orthorhombic Sc2GaAl3 (No. 25) by DFT (PBEsol) -> longitudinal acoustic velocity (polycrystalline average) 6.955 km s⁻¹, polycrystalline transverse sound velocity 4.292 km s⁻¹, Debye temperature from elastic wave velocities 541.3 K
orthorhombic Al3PAsSb (No. 20) by DFT (PBEsol) -> longitudinal acoustic velocity (polycrystalline average) 5.760 km s⁻¹, polycrystalline transverse sound velocity 3.219 km s⁻¹, Debye temperature from elastic wave velocities 370.3 K
In5P2AsNSb (Cm) by PET-OMat-S (machine-learned potential) -> longitudinal acoustic velocity (polycrystalline average) 4.076 km s⁻¹, polycrystalline transverse sound velocity 2.188 km s⁻¹, Debye temperature from elastic wave velocities 245.0 K
triclinic Ta3Nb5AlGaGe2 (No. 1) by DFT (PBEsol) -> longitudinal acoustic velocity (polycrystalline average) 5.723 km s⁻¹, polycrystalline transverse sound velocity 3.252 km s⁻¹, Debye temperature from elastic wave velocities 421.4 K
cubic Nb2CrRu (No. 225) by PET-OMAD-S (machine-learned potential) -> longitudinal acoustic velocity (polycrystalline average) 5.869 km s⁻¹, polycrystalline transverse sound velocity 2.904 km s⁻¹, Debye temperature from elastic wave velocities 393.9 K
orthorhombic HfVB4 (No. 47), SL with (m, n) = (1, 1) by DFT (PBEsol) -> longitudinal acoustic velocity (polycrystalline average) 8.243 km s⁻¹, polycrystalline transverse sound velocity 5.226 km s⁻¹, Debye temperature from elastic wave velocities 829.8 K
tetragonal La6Zn4AlGa (No. 139) by DFT (PBEsol) -> longitudinal acoustic velocity (polycrystalline average) 3.680 km s⁻¹, polycrystalline transverse sound velocity 2.015 km s⁻¹, Debye temperature from elastic wave velocities 227.7 K
orthorhombic TiVGe2Si2 (No. 22) by DFT (PBEsol) -> longitudinal acoustic velocity (polycrystalline average) 7.170 km s⁻¹, polycrystalline transverse sound velocity 4.404 km s⁻¹, Debye temperature from elastic wave velocities 601.1 K
orthorhombic NiTeSe (No. 31) by DFT (PBEsol) -> longitudinal acoustic velocity (polycrystalline average) 4.320 km s⁻¹, polycrystalline transverse sound velocity 2.060 km s⁻¹, Debye temperature from elastic wave velocities 256.3 K
cubic MgZrRhCu (No. 216) by PET-OMat-S (machine-learned potential) -> longitudinal acoustic velocity (polycrystalline average) 4.839 km s⁻¹, polycrystalline transverse sound velocity 2.246 km s⁻¹, Debye temperature from elastic wave velocities 295.8 K
orthorhombic Zr6Cr3CuIr2 (No. 65) by DFT (PBEsol) -> longitudinal acoustic velocity (polycrystalline average) 4.988 km s⁻¹, polycrystalline transverse sound velocity 2.461 km s⁻¹, Debye temperature from elastic wave velocities 321.5 K
cubic AgICl6 (No. 225) by DFT (PBEsol) -> longitudinal acoustic velocity (polycrystalline average) 3.962 km s⁻¹, polycrystalline transverse sound velocity 1.826 km s⁻¹, Debye temperature from elastic wave velocities 191.7 K
cubic NiP2 (Pa-3) by PET-OMAD-S (machine-learned potential) -> longitudinal acoustic velocity (polycrystalline average) 7.380 km s⁻¹, polycrystalline transverse sound velocity 4.059 km s⁻¹, Debye temperature from elastic wave velocities 571.0 K
orthorhombic Ca2PdPtN2 (No. 47) by DFT (PBEsol) -> longitudinal acoustic velocity (polycrystalline average) 5.079 km s⁻¹, polycrystalline transverse sound velocity 2.703 km s⁻¹, Debye temperature from elastic wave velocities 354.2 K
Co2AlSi3 (Pn-3m) by DFT (PBEsol) -> longitudinal acoustic velocity (polycrystalline average) 7.391 km s⁻¹, polycrystalline transverse sound velocity 3.760 km s⁻¹, Debye temperature from elastic wave velocities 533.8 K
cubic K2SnWO6 (No. 225) by PET-MAD-S 1.6 (machine-learned potential) -> longitudinal acoustic velocity (polycrystalline average) 7.159 km s⁻¹, polycrystalline transverse sound velocity 4.214 km s⁻¹, Debye temperature from elastic wave velocities 596.5 K